Simulation summary

AlVMo (I4mm); GGA-PBEsol; DOS near EF (about ±0.2 eV): 0.662 states/eV per atom; Fermi velocity averaged over the Fermi surface: 2.735 10⁵ m/s
Al3AuLa (I4mm); GGA-PBE; DOS near EF (about ±0.2 eV): 0.266 states/eV per atom